Calculated properties

Crystal & Symmetry & System & Theory & Remark & Result \\
\hline
V$_4$Al$_5$ (001) & I4/mmm, No. 139 & 3.5 Å thick layer & v2-sregTM & - & work function φ 4.34 eV \\
Zr$_2$ZnN & R-3m, No. 166 & substitutional tin on the zirconium site (Sn$_{Zr}$), substituted fraction x = 1/14 & r²SCAN-L & - & density of states within about 0.4 eV of the Fermi energy 0.474 states/eV per atom \\
Te2As2S & R-3m & sheet, 3 layers & r²SCAN+D3(BJ) & - & VBM depth below vacuum 4.90 eV \\
V6IrGe & Pm-3 & Al substituting for Ge, 1 in 4 & optB88-vdW & - & density of states within about 0.4 eV of the Fermi energy 1.053 states/eV per atom \\
MgPt$_{12}$Ga$_3$ & P4/mmm, No. 123 & neutral gallium vacancy (V$_{Ga}$) (site 1 of 2), 32-atom supercell, referenced to the pure elements & GGA-PBEsol & - & formation energy E$_f$ 2.89 eV \\
LaNiRuGe$_2$ & I-4m2, No. 119 & neutral germanium on the ruthenium site (Ge$_{Ru}$), 25-atom supercell, referenced to the pure elements & HSE & doubtful: it includes the strain energy of another functional's geometry & formation energy E$_f$ 1.33 eV \\
Sn3Ge3Se5Te & P3m1 & - & N12-SX & - & calculated largest spacing between adjacent energy levels near the Fermi level 0.286 eV; calculated highest occupied to lowest unoccupied eigenvalue gap 0.286 eV \\
FeSeS & P2$_1$/c, No. 14 & - & r²SCAN+rVV10 & - & hole eff. mass (directional harmonic avg.) 0.813 m_0 \\